Simulation summary

With harmonic transition-state theory on RPBE//rev-vdW-DF2, we obtain for cyclo[CH₂CH₂CH₂CH₂CH₂CH₂CH₂CH₂]* → cyclo[CH₂CH₂CH₂CH₂CH₂CH₂CH₂CH]* + H* on Rh(100) (remark: the reactant is unbound in this method, so this means little) a log10 of the forward rate constant in s⁻¹ (200 °C) of 6.7, a log10 of the forward rate constant in s⁻¹ (300 °C) of 7.8 and a log10 of the forward rate constant in s⁻¹ (400 °C) of 8.6.
With r2SCAN ΔSCF on r2SCAN+rVV10 geometries, we obtain for an O atom (in C6MoO6; bonded to C, and to 3 Ta of the surface; one of 2 alike) of reacted Mo(CO)6 (split into C5MoO5 (on Ta) and CO (on Ta)) on bare θ-TaN(0001), ending in Ta (adsorption density 1.12 nm⁻²) (remark: its lab check passed, but had no case like this; the surface is metastable, as it has a lower form; other products may be lower) a core-level O 1s binding energy (from the Fermi level, calibrated to one measured line) of 532.53 eV.
With HSE06, we obtain for substitutional As on the Ga site near the interface of HfO₂ on GaAs(110) (interface 2 (lower GaAs (110) vs HfO₂), 7.1 Å into GaAs, site with 4 As bonds) (remark: one site in one model; this method missed its lab check) a transition level above valence band of amorphous HfO2 (+1/0) of 3.94 eV and a transition level below conduction band of amorphous HfO2 (+1/0) of 1.61 eV.
Calculations on [Ti(C₂O₄)₂(OH)(H₂O)]⁻ in aqueous solution (distorted octahedral, singlet, ligand bound by 4 carboxyl O; ligand, in any protonation state: oxalate) with B3LYP-D4/C-PCM with no outer waters yield a highest harmonic wavenumber of 3811 cm-1.
Calculations on the breaking of the Si-N bond of the SiN_x model cluster Si(OH)₃-NHSi(NH₂)₃ by the HF/H₃O⁺ pair in water (reactants plus 3 explicit H2O, preformed etchant complex conc. 1 M, associative mechanism) with ωB97M-V/SMD//B3LYP-D4 (remark: this method missed its lab check) yield an electronic energy of the product complex relative to the separated reactants of -164.2 kJ/mol.
Calculations on the complex formed by a substitutional silicon impurity at the hafnium site and a substitutional aluminum impurity at the hafnium site in ordered Hf₀.₅Zr₀.₅O₂ (Pc) (polar orthorhombic phase, Hf and Zr in alternate (001) planes, charge -1, C1 symmetry, local vibrational mode: the 3rd highest of 3) with HSE06 at r2SCAN's lattice (remark: its lab check passed, but had no case like this) yield a harmonic wavenumber of 856 cm-1.
With PBEsol ΔSCF on r2SCAN+rVV10 geometries, we obtain for an F atom (in F5W; bonded to W; F-W 1.83 Å; one of 2 alike) of the adsorbed product of the step WF6 → WF5* + F* on (0001) face of ruthenium with 25% of its hcp hollows filled by oxygen in a 2×2 superstructure (adsorption density 0.99 nm⁻²) (remark: its lab check passed, but had no case like this; the product may have lower forms) a core-level F 1s binding energy (from the Fermi level, calibrated to one measured line) of 684.90 eV.
Calculations on the removal of one surface atom as ZrBr4(g) on Br-covered ZrN(100) at a coverage of 4.8 Br atoms/nm², starting from the clean surface (A = 0.84 nm² per surface cell) with rev-vdW-DF2//r2SCAN+rVV10 (remark: not checked against measurements; an upper bound) yield a removal energy (at the easiest site found, with any ligands taken from the surface) of 6.21 eV.
With HSE06 on r2SCAN geometries, we obtain for an O atom (bonded to 3 In and 1 Zn; 2.84 Å from the defect) at an O vacancy (charge +2; the missing O was bonded to 2 In and 2 Zn; nearest metals Zn at 2.1 Å, In at 2.2 Å, In at 2.3 Å, Zn at 2.5 Å and Ga at 2.7 Å) in a-InGaZnO₄ obtained at a quenching rate of 3 K ps⁻¹ (remark: such values missed their lab check; a learned potential made the glass; includes a lasting rearrangement of the glass) a quadrupole coupling C_Q of ¹⁷O of 1.73 MHz.
With PBEsol ΔSCF on r2SCAN+rVV10 geometries, we obtain for an O atom (bonded to O, and to Co of the surface; one of 2 alike) of intact adsorbed O3 on pristine cobalt (0001) substrate (adsorption density 1.19 nm⁻²) (remark: not checked against measurements; at best metastable, as a reacted form is lower) a core-level O 1s binding-energy shift (relative to O bonded to O in gaseous O3, after adding the adsorbate-free surface's work function) of -5.86 eV.
With rev-vdW-DF2, we obtain for an ordered monolayer of the phosphonic acid C7H9O3P (R-PO(OH)2 → RPO3H* + H*, R = benzyl, H* on a surface anion) on bare GaN(10-10) (3.04 molecules per nm², 1 per cell) (remark: this kind of calculation missed its lab check; such changes were mostly too negative; protons moved, so the layer isn't quite the equation's product) a change in work function on coating (the step in the vacuum level, with no band bending) of 0.66 eV.
With RPBE on r2SCAN+rVV10 geometries, we obtain for a shorted FeCAP made of (001)-oriented Pca21 Hf₀.₅Zr₀.₅O₂ and Mo(110) electrodes (8 cation planes thick, ordered alloy, bcc Mo strained to fit the film, abrupt single-domain model, polarization counted from cubic fluorite, with 1/2 O added and 1/2 H added for each outermost cation at its top interface) (remark: not checked against measurements; such voltages were far off in lab checks, mostly with the wrong sign) a built-in voltage (top electron barrier minus bottom, at zero displacement field) of 0.10 V.
With HSE06, we obtain for substitutional N on the O site in amorphous Ga-Zn-O (Ga:Zn = 5:1) (mean of 11 replaced O sites, each bonded to 3 Ga) (remark: a learned potential made the glass; not checked against measurements, and a related check on crystals missed) a transition level above valence band (+1/-1) of 1.86 eV.
With HSE06, we obtain for F on O's site next to Ge on La's site in hexagonal La2O3 (P-3m1) (charge +1, spin 1/2, on the O site with 6 La at a mean 2.73 Å, about Cs symmetry, nucleus: Ge with 4 O at 1.88 to 1.93 Å, part of the defect and with the most spin) (remark: this charge is never the stable one; the isotropic part lacks core polarization) an isotropic ⁷³Ge hyperfine coupling a of -692 MHz and an axial ⁷³Ge hyperfine coupling b (A∥ = a + 2b) of -12.5 MHz.
With r2SCAN+rVV10//rev-vdW-DF2, we obtain for CH3I adsorbed on Sc/Si-terminated ScSi(010) (axes c < a < b) (remark: the same calculation in rev-vdW-DF2 missed its lab check) an adsorption energy (negative if bound) of -0.93 eV and a formation energy (against CH4(g), HI(g) and H2(g)) of -0.20 eV.
Calculations on the gas-phase dissociation SbCl2(OtBu)⁺ → SbCl(OtBu)⁺ + Cl with ωB97M-V//ωB97X-D3(BJ) (remark: not checked against measurements; the ion is at best metastable) yield a dissociation energy at 0 K of 1.51 eV.
With ωB97M-V/SMD//B3LYP-D4, we obtain for the intermediate in the aqueous oxidation of the Si-Si bond of SiH(NH2)2-SiH3 (a cluster model of silicon-rich nitride) by peracetic acid (3 further explicit waters, etchant at 1 mol/L, multistep oxidation; at this point: adduct) a Si-Si Wiberg bond order (bond to the leaving group) of 0.92, an intrinsic atomic orbital charge on the central Si of 1.10 e, an intrinsic atomic orbital charge on the leaving Si of 0.31 e and a Si-O Wiberg bond order (new bond) of 0.47.
Calculations on calcium- and hafnium-codoped wurtzite AlN, with 16.7% and 16.7% of cation sites occupied, respectively (ε = +1% (biaxial), (0001) film, Al₃₂Ca₈Hf₈N₄₈ SQS supercell, collective wurtzite-to-wurtzite inversion via the layered-hexagonal geometry) with r2SCAN+rVV10 (remark: this method missed its lab check; real films switch at far lower fields) yield an intrinsic coercive field from the path's steepest slope (forward) of 24.1 MV/cm and an intrinsic coercive field from the path's steepest slope (backward) of 24.3 MV/cm.
With r²SCAN, we obtain for an O vacancy with added H near the interface of SiO₂ on relaxed Si₀.₂₅Ge₀.₇₅(001) (0.0 angstroms inside the SiO₂ (amorphous) from interface 1) (remark: one site in one model; this method missed its lab check) a Si-H bond length (charge state -1) of 1.516 Å, a harmonic Si-H stretch wavenumber (charge state -1) of 1991 cm-1, an anharmonic Si-H stretch wavenumber (charge state -1) of 1916 cm-1, a harmonic Si-D stretch wavenumber (charge state -1) of 1433 cm-1 and an anharmonic Si-D stretch wavenumber (charge state -1) of 1394 cm-1.
With r²SCAN, we obtain for magnesium diffusion via vacancies in IrO₂ (P4₂/mnm) (on the Ir sublattice, in a pair with one Ir vacancy) (remark: a structure wasn't relaxed in its final electronic state) a Bader charge of Mg (in the lowest state) of 1.76 e, a magnetic moment of Mg (in the lowest state) of 0 μB, a relaxation volume (in the lowest state) of -4.3 Å³ and a shortest Mg-O distance (in the lowest state) of 2.01 Å.
Calculations on the reaction of HF with SiF₃–OSi(OH)₃ (model compound for SiO₂) that cleaves the Si–O linkage in aqueous solution (4 additional explicit water molecules, 1 M etchant, associative mechanism) with ωB97M-V/SMD//B3LYP-D4 (remark: this method missed its lab check) yield a Gibbs energy barrier at 25 °C (largest rise from the reactants or any minimum reached first) of 25.5 kJ/mol and a log10 of the Eyring rate per bond in s⁻¹ (25 °C, 1 mol/L of etchant) of 8.3.
With r2SCAN+rVV10 + spin-orbit coupling, we obtain for an interstitial of W within the atomic layer of free-standing single-layer WSi₂N₄ (remark: the same atoms are lower as another defect; such values missed their lab check) a transition level above valence band (+1/0) of 0.31 eV, a transition level below conduction band (+1/0) of 1.92 eV, a transition level relative to the vacuum level (+1/0) of -4.90 eV, a transition level above valence band (0/-1) of 1.93 eV, a transition level below conduction band (0/-1) of 0.30 eV and a transition level relative to the vacuum level (0/-1) of -3.29 eV.
With HISS, we obtain for a Si dangling bond (backed by two Si and one Ge, a model of the Pb1 centre) with added H near the interface of SiO₂ on Si₀.₅Ge₀.₅(001) coherently strained to Si (d_int = 1.0 Å (in Si₀.₅Ge₀.₅, from interface #1)) (remark: one site in one model; a lower structure may be missing; the same calculation in HSE06 missed its lab check) a binding energy (positive if bound) relative to a free H atom (charge 0 before and after) of 3.39 eV, a binding energy (positive if bound) relative to a free H atom (Fermi level at the VBM of Si0.5Ge0.5) of 3.39 eV, a binding energy (positive if bound) relative to a free H atom (Fermi level at mid-gap of Si0.5Ge0.5) of 3.39 eV and a binding energy (positive if bound) relative to a free H atom (Fermi level at the CBM of Si0.5Ge0.5) of 3.23 eV.
With HISS, we obtain for H_i in a-In-Ga-O (In:Ga = 1:5) (180-atom cell, configuration 3) (remark: a learned potential made the glass; the activation energy is too high, to judge by measurements) a long-range migration barrier from the deepest site (charge +1) of 1.68 eV.